Calculated properties

AsNTeO7 in P3, No. 143 by r²SCAN+D4 => D_calc 4.03 g/cm^3
BaPtPH in P213 by r2SCAN => mean atomic volume 18.8 Å^3/atom